Computed values

LAK + Landauer transport predicts that C at the Σ3 (112)[1-10] symmetric tilt grain boundary (coherent twin) in bcc Mo (interstitial site, solute coverage 8.22 atoms/nm²) (remark: the same calculation in r2SCAN missed its lab check on pure metals' clean boundaries) has a specific resistance added to the clean boundary's of 0.484 fΩ m², a specific resistance of 1.15 fΩ m², a mean electron reflection probability of 57.0 % and a Landauer conductance per area of 0.4952 ×10¹⁵ S/m². transition-state theory on r²SCAN+rVV10 predicts that MoOCl4 adsorbed on bare WC(0001), ending in W (0.88 nm² cell, gas at 10 Pa) (remark: not checked against measurements) has a log10 of the equilibrium fractional coverage by the intact molecule, ignoring reactions (250 °C) of 0.0. r²SCAN + T-matrix and Boltzmann transport predicts that As on O's site in alpha-Al2O3 (space group R-3c) (charge -1, no free-carrier scattering, 1e20 defects/cm³) (remark: this method missed its lab check on dopants that give free carriers; the defect's scattering is probably a little low) has a lattice thermal conductivity at 300 K (perpendicular to c) of 25.0 W/(m K) and a lattice thermal conductivity at 300 K (along c) of 25.4 W/(m K). r²SCAN+rVV10 gives W lattice-matched in-plane to an Al(100) substrate (2 ML) a work function of 4.74 eV, a shortest distance from the first layer to substrate Al of 2.79 Å, a magnitude of the top layer's Hirshfeld spin moment per atom of 0.00 μB and a top layer's d-band centre relative to the Fermi level of -0.05 eV. r²SCAN+rVV10 predicts that the reaction Si-N + H2O → Si-OH + H-N of one molecule with one Si-N bond in non-crystalline SiCN hydrogenated to 39 at.% H (cell formula Si36N22C28H54) (at one 1.77 Å bond picked as typical, with the attacked Si bonded to 1 N and 3 C, and the leaving N to 3 Si at angles of 113° and 119° to the bond, at the transition state) (remark: the glass is a bond-switching model) has an imaginary wavenumber with the rest of the glass held still of 656 cm-1, a distance from the attacked Si to the leaving N of 2.14 Å, a distance from the attacked Si to the molecule's O of 1.98 Å, a distance from the molecule's O to the transferred H of 1.23 Å and a distance from the leaving N to the transferred H of 1.22 Å. transition-state theory on r²SCAN+rVV10 gives the reaction Hf(NMe2)4 → Hf(NMe2)3* + NMe2* (Hf(NMe2)4 = tetrakis(dimethylamido)hafnium) at a full inhibitor layer of methanesulfonic acid (bound by MeSO3H → CH3SO3* + ½ H2; 5.4 per nm²) on bare Cu(111) (1.48 nm² cell, gas at 10 Pa) (remark: not checked against measurements; a by-product's leaving isn't counted; a lower path may exist; other bonds change too; the inhibitors move aside, over an unknown barrier; the product can fall back, so it assumes a further step that takes 1 s; the reference layer relaxed to a lower form; with estimated vibrations) a log10 of the net rate per site in s⁻¹, ignoring competing reactions (150 °C) of -18.5, a log10 of the net rate per site in s⁻¹, ignoring competing reactions (250 °C) of -18.5 and a log10 of the net rate per site in s⁻¹, ignoring competing reactions (350 °C) of -18.5. r²SCAN-D4//ωB97X-D3(BJ) gives gaseous MoHF (name: fluorohydridomolybdenum) (remark: not checked against measurements; an electronic state is unsure) an anion vertical detachment energy of 2.31 eV. PBEsol ΔSCF on HSE06 geometries predicts that an Al atom (bonded to 4 O at 1.76 to 1.81 Å; 3.1 Å from the defect's centre; 1.2 Å into the amorphous Al2O3 from the interface) at an O vacancy (charge 0; 2.0 Å into the amorphous Al2O3 from the interface) in a stack of a-Al2O3-coated a-InGaZnO4 (remark: atoms' shifts narrowly missed their lab check; one small model of the interface; includes a wider rearrangement of the stack; the frozen core made Al's shifts 12% off in test molecules) has a final-state (screening) part of the Al 2p shift (relative to the same atom without the defect) of -0.03 eV. one-shot HSE06 on r²SCAN+rVV10 orbitals and geometries predicts that a vacuum-separated Hf0.5Zr0.5O2 (001) slab containing 6 cation planes and constructed from the non-centrosymmetric orthorhombic structure (space group Pca2_1) (polar c axis, alternating Hf and Zr planes, 2 O per 26 Å² cell on each surface replaced by 2 F apiece, surfaces labeled by the as-cut polarization) (remark: not checked against measurements; the film left that phase as it relaxed, and what it became depends on the search; the k-mesh can miss a band edge) has an ionisation energy (polarization's positive face) of 8.54 eV, an ionisation energy (polarization's negative face) of 8.54 eV, an electron affinity (polarization's positive face) of 2.89 eV, an electron affinity (polarization's negative face) of 2.89 eV and a calculated band gap (counting any surface states) of 5.6 eV. HSE predicts that F occupying the oxygen site in amorphous 1:2:1 In-Ga-Zn oxide (on a threefold-coordinated O site with Zn (1.87, 1.91 Å) and In (1.99 Å) neighbors in the pristine host) (remark: a learned potential made the glass; not checked against measurements; one site in one model) has a reaction energy of filling the O vacancy (negative if favourable) (from ½F2, charge 0 when empty and +1 when filled, Fermi level at the conduction band minimum) of -3.62 eV and a reaction energy of filling the O vacancy (negative if favourable) (from ½F2, charge +2 when empty and +1 when filled, Fermi level at the conduction band minimum) of -4.76 eV. RPBE ΔSCF on r²SCAN+rVV10 geometries predicts that a surface Ru atom (bonded to 9 Ru, and to N of the adsorbate; 0.1 Å above the adsorbate-free surface's top heavy atom; one of 2 alike) beside intact adsorbed Ti(NMe2)4 on bare Ru(0001) (coverage 0.99 per nm²) (remark: its lab check passed, but had no case like this) has a core-level Ru 3d5/2 binding energy (from the Fermi level, calibrated to one measured line) of 279.83 eV and a core-level Ru 3d5/2 binding-energy shift (relative to the substrate's own line) of -0.17 eV. r²SCAN predicts that an O atom (bonded to 4 In; 3.81 Å from the defect) at an O vacancy (charge 0; the missing O was bonded to 1 In, 1 Ga and 2 Zn; nearest metals Ga at 1.6 Å, Zn at 1.9 Å, Zn at 2.5 Å, In at 2.5 Å and Ga at 3.5 Å) in amorphous InGaZnO4 generated with a cooling rate of 3 K/ps (remark: not checked against measurements; a learned potential made the glass; with the core hole its sign may differ) has an initial-state O 1s binding-energy shift (relative to its element's mean in the defect-free film) of 0.68 eV and an initial-state O 1s binding-energy shift (relative to the same atom without the defect) of -0.10 eV. r²SCAN predicts that Cl substituting for Ir at the Σ3 (111)[1-10] symmetric tilt grain boundary in CsCl-type IrAl (most stable site, one solute atom per 0.62 nm²) has a shortest Cl-Ir distance from the solute of 2.26 Å, a shortest Cl-Al distance from the solute of 2.31 Å, a Bader charge of the Cl solute of -0.88 e and a Voronoi volume of the Cl solute of 17.6 Å³. r²SCAN predicts that the (0001) boundary between twin-related grains of WC-type MoP (remark: not checked against measurements) has a grain boundary energy of 0.168 J/m² and an excess volume per area of 0.00 Å. LAK on r²SCAN geometries predicts that an O atom (bonded to 1 Ga and 2 Zn; 3.65 Å from the defect) at interstitial H (charge -1; as a hydroxyl; nearest metals Ga at 2.4 Å, Ga at 2.4 Å, Ga at 2.5 Å, Ga at 2.5 Å and Ga at 2.6 Å) in amorphous Ga-Zn mixed oxide with a molar Ga-to-Zn ratio of 2:1 (remark: such values missed their lab check; a learned potential made the glass; metals trap two of the electrons, and in HSE06 such forms are almost never as stable as charge +1) has a quadrupole coupling C_Q of ¹⁷O of 5.00 MHz. r²SCAN+rVV10 predicts that the reaction Al-O + HF → Al-F + H-O of one molecule with one Al-O bond in HfAl2O5 in non-crystalline form (for one 1.8 Å Al–O bond chosen for its low-energy transition state, attacked Al coordinated by 4 O, leaving O by 3 Al, Al–O–Al angles 120° and 131° to that bond) (remark: a learned potential made the glass) has a calculated gap of the cell at Γ (before the molecule comes) of 4.72 eV.